DFT results

Crystal; Space group; System; Functional; Work function φ [eV]
VHf₂TaC₄; R3̄m; (112̄0) facet, 7.9 Å film; DFT-LDA; 4.09
Sc₃GeTe₂; Fddd; (001) facet, 18.0 Å film; vdW-DF2; 4.10